First-principles data

Experiment gives unstrained BaO (Fm-3m) an electronic permittivity of 4 (298 K) and a refractive index of 1.98 (at 589.3 nm, 293 K).
Q: What does DFT-PBEsol give for NaCl-type barium oxide (biaxially strained by +2.4% in the (001) plane, cell otherwise fixed)?
A: The lowest optical phonon at the zone centre (negative if imaginary) is -56.27 cm⁻¹, the mean electronic relative permittivity is 4.244, the long-wavelength refractive index (mean over directions) is 2.060 and the birefringence (extraordinary less ordinary index) is 0.015.

Task: estimate the DFT-PBEsol result for Cr2InB2 (space group Cmmm) (remark: without LO-TO splitting).
Answer: highest zone-center phonon 906 cm⁻¹

Task: estimate the SCAN+rVV10 result for CuHfN2 (space group P3m1).
Answer: formation energy -0.84 eV per atom

Task: estimate the DFT-PBEsol result for TaW5 (space group Cmmm).
Answer: density of states within about 0.2 eV of the Fermi level 0.369 states/eV per atom, shear modulus (Hill average) 142.4 GPa, Young's modulus (Hill average) 369.5 GPa, Drude plasma energy (mean over directions) 6.868 eV, resistivity times mean free path, ρλ (mean over directions) 9.706 10⁻¹⁶ Ω m² and Poisson's ratio (Hill average) 0.298

Q: What does DFT-HSE06 give for Sr2Au (space group Pnnm) (remark: without LO-TO splitting)?
A: The highest zone-center phonon is 126 cm⁻¹.

In the lab, unstrained YVO4 (zircon type, I41/amd) shows a refractive index of 1.98 (at 589 nm, synthetic).
Task: estimate the HSE06+BSE result for wakefieldite (yttrium orthovanadate) (-4.5% (001) biaxial strain).
Answer: binding energy of the lowest direct exciton 0.866 eV and refractive index at 589 nm with excitons 2.148

Q: What does DFT-r2SCAN give for Fe5In (space group P-3m1)?
A: The magnetic moment is 2.18 μB per atom.

Q: What does DFT-HSE06 give for TiTaC2 (space group R3m)?
A: The lowest optical phonon at the zone centre (negative if imaginary) is 186.1 cm⁻¹.

Task: estimate the DFT-HSE06 result for LaYTa2O8 (space group P2) (+1.2% (001) biaxial strain).
Answer: computed smallest direct gap 5.794 eV

Q: What does DFT (LDA) give for Rb2ZnGeSe4 (space group I-42m) (-2% (100) biaxial strain)?
A: The computed band gap is 1.37 eV.

Q: What does r²SCAN+D3(BJ) give for Ga5N2Sb3 (space group R3m)?
A: The formation energy is 0.14 eV per atom.

Q: What does DFT (LDA) give for SrMgAg5 (space group I-4m2) (remark: doubtful)?
A: The density of states within about 0.2 eV of the Fermi level is 0.406 states/eV per atom.

Task: estimate the DFT-r2SCAN result for Ba4AgAu3Sb4 (space group C2).
Answer: mean distance from Ag to its 3 nearest neighbours 2.766 Å and mean distance from Au to its 3 nearest neighbours 2.759 Å

Q: What does DFT-r2SCAN give for Al3NiPt4 (space group I4/mmm)?
A: The volume is 13.9 Å³ per atom.

Task: estimate the DFT (LDA) result for BaMnAs (space group P4/nmm).
Answer: density of states within about 0.2 eV of the Fermi level 0.731 states/eV per atom, spin polarisation near the Fermi level -34.98 % and largest spin moment on one atom 1.904 μB

Task: estimate the r²SCAN+SOC result for WPt2Cu (space group P4/mmm).
Answer: computed band gap 0.00 eV